{"formula": "amorphous indium-gallium oxide (1:2 In:Ga)", "case": "In atom (neighbours O at 2.05, 2.12, 2.13, 2.13 and 2.32 Å; nearest metal In at 3.35 Å; 3.89 Å from the defect) at an O vacancy holding one H (charge 0; as H on metal; the missing O was bonded to 3 In and 1 Ga; nearest metals Ga at 1.8 Å, In at 2.2 Å, In at 2.4 Å, In at 2.8 Å and Ga at 3.0 Å)", "xc": "HSE06 on r2SCAN geometries", "remark": "not checked against measurements; a learned potential made the glass; this method's Ga and In couplings were 30 to 70% too small in two measured radicals; the isotropic part lacks core polarization; this form is never the stable one in HSE06", "isotropic ¹¹⁵In hyperfine coupling [MHz]": 69.5, "principal ¹¹⁵In hyperfine value (smallest in size) [MHz]": 67.4, "principal ¹¹⁵In hyperfine value (middle in size) [MHz]": 67.5, "principal ¹¹⁵In hyperfine value (largest in size) [MHz]": 73.7}